Computed values

We ran r²SCAN on K4Cu3F8 (I4/mmm) (remark: the magnetic order is undecided) and found that its maximum magnetic moment on an individual atom is 0.58 μB, its saturation magnetization is 0.05 T and its min(E_non-FM) − EFM is 0.0 meV per magnetic atom.

When Eu2BN2Br (R-3m) is calculated with r²SCAN (remark: the magnetic order is undecided), the maximum magnetic moment on an individual atom is 6.70 μB, the saturation magnetization is 1.31 T and the min(E_non-FM) − EFM is 0.0 meV per magnetic atom.

We ran r²SCAN on FeGeN2 (Pna2_1) and found that its maximum magnetic moment on an individual atom is 3.09 μB, its saturation magnetization is 0.00 T and its min(E_non-FM) − EFM is -123.8 meV per magnetic atom.

When Gd(OH)2Cl·H2O (C2/m) is calculated with r2SCAN+rVV10, the maximum magnetic moment on an individual atom is 6.89 μB, the saturation magnetization is 0.00 T and the min(E_non-FM) − EFM is -1 meV per magnetic atom.

When Li3Rh4O8 (R-3m) is calculated with r²SCAN, the maximum magnetic moment on an individual atom is 0.19 μB, the saturation magnetization is 0.08 T, the spin polarization ratio at the Fermi energy (absolute value) is 87 % and the min(E_non-FM) − EFM is 7 meV per magnetic atom.

We ran r²SCAN on Cr3O4(OH)2 (Cm) and found that its maximum magnetic moment on an individual atom is 2.21 μB, its saturation magnetization is 0.89 T and its min(E_non-FM) − EFM is 6 meV per magnetic atom.

We ran r2SCAN+U on Lu4CuFe2O12 (C2) and found that its maximum magnetic moment on an individual atom is 4.04 μB, its saturation magnetization is 0.00 T and its min(E_non-FM) − EFM is -20 meV per magnetic atom.

When Tl2NiF4 (I4/mmm) is calculated with r2SCAN+U, the maximum magnetic moment on an individual atom is 1.73 μB, the saturation magnetization is 0.00 T and the min(E_non-FM) − EFM is -47 meV per magnetic atom.

When Zr2Co3Sn (P-3m1) is calculated with r²SCAN, the maximum magnetic moment on an individual atom is 1.46 μB, the saturation magnetization is 0.37 T, the spin polarization ratio at the Fermi energy (absolute value) is 100 % and the min(E_non-FM) − EFM is 52 meV per magnetic atom.

When La2MnVO6 (P21/c) is calculated with r2SCAN+U, the maximum magnetic moment on an individual atom is 4.14 μB, the saturation magnetization is 0.00 T and the min(E_non-FM) − EFM is -2.9 meV per magnetic atom.

When Ta2MnFe (P4/mmm) is calculated with r²SCAN, the maximum magnetic moment on an individual atom is 1.51 μB, the saturation magnetization is 0.18 T, the spin polarization ratio at the Fermi energy (absolute value) is 61 % and the min(E_non-FM) − EFM is 33 meV per magnetic atom.

When CrVF4 (C2/m) is calculated with r²SCAN, the maximum magnetic moment on an individual atom is 3.10 μB, the saturation magnetization is 0.00 T and the min(E_non-FM) − EFM is -3 meV per magnetic atom.